{"formula": "ZrAuCuIn", "sg": "F-43m", "xc": "DFT (r2SCAN)", "density [g/cm³]": 10.77, "mean distance to the nearest neighbour [Å]": 2.859, "lattice constant a [Å]": 6.603, "mean distance from the Au site to its 8 nearest neighbours [Å]": 2.859}